a collision-limit estimate on r2SCAN-D4//PBE0-D3(BJ) run on gas-phase reaction Co(dmae)2 → Co(dmae) + dmae, dmae: 2-dimethylaminoethoxo (remark: not checked against measurements) finished: maximum possible log10 k∞ at 200 °C, k∞ in s⁻¹ = -28.5, maximum possible log10 k∞ at 300 °C, k∞ in s⁻¹ = -19.6, maximum possible log10 k∞ at 400 °C, k∞ in s⁻¹ = -13.4